{"formula": "ordered Sn0.5Si0.5O2", "sg": "Cmmm", "case": "neutral interstitial O, 24 atoms per supercell, pure elements as reference", "xc": "SevenNet-l3i5 (machine-learned potential)", "ΔEf [eV]": 1.90}